Zn6Ba4As6O in P-4m2 | r²SCAN+rVV10 | average volume per atom: 23 Å³ per atom
Ga7CoSb8 in F-43m | r²SCAN+rVV10 | average volume per atom: 28 Å³ per atom